amorphous Hf54Zr46 oxynitride with 33% N by r2SCAN+rVV10 (remark: a learned potential made the glass) => optical relative permittivity ε_opt 5.63, total static dielectric constant 26.9
amorphous lanthanum-aluminum-oxygen (20 at.% La, 20 at.% Al and 60 at.% O), interstitial lithium atom, mean over sites by HSE06 (remark: this method missed its lab check; a learned potential made the glass; only 1 of 6 sites gave a value) => ε_vert(0→+1) − E_VBM 3.56 eV, vertical defect level below E_c, charge state 0 to +1 1.74 eV
amorphous As27Ge21Si18Se34 by r2SCAN+rVV10 (remark: a learned potential made the glass) => harmonic lattice specific heat C_V at 500 K 0.358 kJ/(kg K), harmonic lattice specific heat C_V at 600 K 0.362 kJ/(kg K)
amorphous Si74Y26 oxide by r2SCAN+rVV10 (remark: a learned potential made the glass) => specific mass 3.00 g/cm³